When rhombohedral BiAc₂Po (R3̄m, No. 166) is calculated with PBEsol with the coupling to phonons, the Sommerfeld constant γ is 5.35 mJ/(mol K²).
When InGeHSe4 (P2) is calculated with r2SCAN+rVV10, the ρ is 4.77 g cm⁻³, the energy relative to competing phases is 95 meV/atom and the cohesive energy is 3.11 eV/atom.
We ran Boltzmann equation in r2SCAN on orthorhombic sodium cuprate(III) (Pnma, No. 62) (temperature: 300) and found that its average lattice thermal conductivity at room temperature from the Boltzmann transport equation with r2SCAN is 13.22 W/m·K.
We ran r²SCAN on monoclinic Na₃Ti₂Si₂O₁₂P (Cc, No. 9) and found that its volume per atom is 12 Å3/atom.
We ran r²SCAN on cubic Zn₄Cu₃Pd (Im3̄m, No. 229) and found that its spectral width of the transparent region above the lowest plasmon frequency is 0.00 eV, its photon-energy span of the hyperbolic band is 0.00 eV, its C*_ab is 47, its lightness L* is 94, its redness (a*) is -11 and its b* value is 45.
We ran r²SCAN on orthorhombic Au₂Ca₂Sr₃O₈ (Fmmm, No. 69) and found that its ρ is 6.70 g cm⁻³, its energy relative to competing phases is 35 meV/atom and its cohesive energy is 4.82 eV/atom.
When hexagonal CdAu (P6̄m2, No. 187) is calculated with r²SCAN, the ρ is 13.44 g cm⁻³, the cohesive energy is 2.38 eV/atom and the DOS at E_F is 0.282 per eV per atom. Experiment gives CdAu (trigonal, P31m) a density of 14.02 g/cm³ (298 K, X-ray density, X-ray diffraction).
When orthorhombic AlTeI (Pnnm, No. 58) is calculated with r2SCAN+rVV10, the heat of formation is -0.6 eV/atom.
We ran r²SCAN on hexagonal Sn₃Pt₂IrLa₃ (P6̄2m, No. 189) and found that its heat of formation is -1.1 eV/atom.
We ran r²SCAN on rhombohedral ordered Ba₀.₂₅Ca₀.₇₅ZrO₃ (R3̄, No. 148) and found that its heat of formation is -3.6 eV/atom.
We ran r²SCAN on trigonal Ti₂Zr₈Sb₇ (P312, No. 149) and found that its volume per atom is 22 Å3/atom.
When rhombohedral SnCd₃Te (R3m, No. 160) is calculated with r2SCAN+rVV10, the ρ is 6.37 g cm⁻³, the cohesive energy is 2.07 eV/atom and the DOS at E_F is 0.141 per eV per atom.